DFT results

| Crystal | Symmetry | Case | Functional | Remark | Result |
|---|---|---|---|---|---|
| F diffusing along the Σ11 (113)[1-10] STGB of fcc Ir | - | - | DFT (PBEsol) | the same calculation in r2SCAN missed its lab check | activation energy for diffusion along [1-10] (including any defect formation energy) 2.60 eV; activation energy for diffusion along [33-2] (including any defect formation energy) 3.67 eV; activation energy in the easiest direction minus the bulk value -0.67 eV; activation enthalpy of s·δ·Dgb relative to volume diffusion, lowest-energy direction -1.76 eV |
| bare wurtzite ZnO(10-10) | - | ordered monolayer of the amine C8H19N (R-NH2 → RNH2*, R = octyl) | r²SCAN+rVV10 on rev-vdW-DF2 geometries | this kind of calculation missed its lab check | surface coverage that minimizes the energy per molecule (out of 2.98, 3.98 and 4.47) 2.98 molecules/nm² |
| Cl diffusion along the Σ19 (116)[1-10] symmetric tilt grain boundary in bcc Mo | - | - | RPBE | the same calculation in r2SCAN missed its lab check | activation energy for diffusion along [1-10] (including any defect formation energy) 1.18 eV; activation energy for diffusion along [33-1] (including any defect formation energy) 2.98 eV; activation energy in the easiest direction minus the bulk value -1.82 eV; activation enthalpy of s·δ·Dgb relative to volume diffusion, lowest-energy direction -4.60 eV |
| cubic yttria | Ia-3 | O interstitial, spin magnetic moments of 0 and 1 μB in charge states +2 and +1, respectively | HISS | such values missed their lab check | Eem for electron capture at q = +2 (vertical, if radiative) 0.50 eV |